| Crystal | Symmetry | System | Method | Remark | Result | measured |
|---|---|---|---|---|---|---|
| Zr4PtGa | P4/mcc | (1 0 1)-oriented surface, 6.3 Å thick film | AM05 | - | electron work function 3.2 eV | - |
| Mg2VO3 | Immm | neutral missing vanadium atom, 48-atom supercell, referenced to the pure elements | HSE06 hybrid DFT | doubtful: it includes the strain energy of another functional's geometry | energy of formation 2.9 eV | - |
| SnS | P4/nmm | (0 0 1)-oriented surface, 11.8 Å thick film | HISS | - | theoretical lowest direct bandgap 1.722 eV | bulk SnS (orthorhombic, Pnma): smallest direct gap = 1.3 eV (bulk) |
| Ca2Zn3Ge | Pmc21 | (110) surface, 11.4 Å film | DFT-LDA | - | theoretical bandgap 0.0 eV | - |
| SrCaAu2Zn2 | P-3m1 | (11-20)-oriented surface, 6.8 Å thick film | HSE12s | doubtful: it includes the strain energy of another functional's geometry | specific surface energy 0.8 J m⁻² | - |
| CrZrTaC3 | Imm2 | (0 1 0)-oriented surface, 8.9 Å thick film | WC | doubtful: it includes the strain energy of another functional's geometry | specific surface energy 1.7 J m⁻² | - |
| CoAlSi | F-43m | neutral missing Si atom, 24-atom supercell, referenced to the pure elements | HSE06 hybrid DFT | doubtful: it includes the strain energy of another functional's geometry | energy of formation 3.1 eV | - |
| InGaSb2 | Pmc21 | - | HSEsol | - | theoretical widest band gap in the vicinity of the Fermi level 0.349 eV; theoretical occupied-unoccupied gap 0.349 eV | Ga0.5In0.5Sb (alloy, F-43m): band gap = 0.43 eV |
| WZn6 | Fm-3m | substitutional Mo on the W site, 1 in every 4 substituted | r2SCAN meta-GGA | - | lattice constant a 7.617 Å; average nearest-neighbor distance at the 12-coordinate dopant site 2.691 Å; atomic volume change ΔΩ/Ω_0 0.049 % | - |
| RbEuS2 | R-3m | substitutional As on the S site, 1 in every 14 substituted | DFT (PBEsol) | - | lattice constant a 4.151 Å; lattice parameter c 22.59 Å; average nearest-neighbor distance at the 3-coordinate dopant site 2.933 Å; atomic volume change ΔΩ/Ω_0 1.256 % | - |
| YAlN2 | Pna21 | - | PET-OMat-S (machine-learned potential) | - | formation energy from the elements -1.5 eV atom⁻¹ | - |
| Be12Pd | I4/mmm | Ni substituting for Pd, 1 in 4 | r²SCAN+rVV10 | doubtful: it includes the strain energy of another functional's geometry | ΔE_sub 0.9 eV | - |
| GaAl4B3P8 | Cm | neutral P vacancy (site 5 of 6), 32-atom cell | DFT-LDA | doubtful | total magnetization of the cell 0.173 μB; largest atomic spin magnetic moment 0.090 μB | - |
| LaYO2Te | I4mm | - | DFT (PBEsol) | - | m_h* (harmonic average over directions) 0.457 m_e; Hill shear modulus 35.99 GPa; E_Hill 93.80 GPa; elastic tensor component C11 172.3 GPa; elastic tensor component C12 43.56 GPa | - |
| TaPt2Se3Te3 | Cm | (010) surface, 3.8 Å film | r2SCAN meta-GGA | - | DOS within ~0.2 eV of E_F 0.657 states/eV per atom | - |
| Mg5Sn2 | C2/c | neutral missing Mg atom (11-fold site), cell size N_atoms = 28 | HSE06 hybrid DFT | - | DOS within ~0.4 eV of E_F 0.299 states/eV per atom | - |
| Sc2Pt2In | P4/mbm | - | r2SCAN meta-GGA | - | DOS within ~0.4 eV of E_F 0.597 states/eV per atom | - |
| Nb2Ta2VAl | C2/m | - | PET-MAD-S 1.6 (machine-learned potential) | - | bulk modulus K 159 GPa | - |
| La2Pt3As | Fmmm | substitutional P on the As site, 1 in every 6 substituted | r²SCAN+D3(BJ)-ATM | - | ΔE_sub -0.4 eV | - |
| Mg2Sc2Au3Zn | P-4m2 | neutral antisite Au on the Zn sublattice, 32-atom supercell, referenced to the pure elements | BEEF-vdW | doubtful: it includes the strain energy of another functional's geometry | energy of formation -0.7 eV | - |
| FeCoHfSi2 | I-4m2 | (100) surface, 3.8 Å film | DFT (PBEsol) | - | total magnetic moment per atom 0.3 μB/atom | - |
| Fe4CoAl | P4/mmm | (110) surface, 7.9 Å film | PBEsol+DMFT | - | theoretical bandgap 0.0 eV | - |
| MnPd5S | P4/mmm | substitutional Co on the Mn site, 1 in every 4 substituted | optPBE-vdW | - | DOS within ~0.4 eV of E_F 0.567 states/eV per atom; spin polarisation near the Fermi level -8.56 %; total magnetization of the cell 17.28 μB; largest atomic spin magnetic moment 4.057 μB | - |
| Ta4Ru | I4/m | (1 1 0)-oriented surface, 5.1 Å thick film | MGGAC | - | electron work function 4.2 eV | - |